Calculated properties

WC run on Cu2 Ge1 Zr1 (#225) finished: density of states within about 0.2 eV of the Fermi level = 0.384 states/eV per atom, mean Fermi velocity = 5.353 10⁵ m/s
HSE06 run on pyrite-type GeN2 finished: lowest optical phonon at the zone centre (negative if imaginary) = 229.6 cm⁻¹